Computed values

- BaSrCuGe (R3m, no. 160), (112̄0) slab, 10.8 Å thin film: GGA-PBEsol work function 2.75 eV
- CaNi₄Sn₂ (I4/mcm, no. 140), (101) slab, 13.6 Å thin film: r²SCAN work function 3.94 eV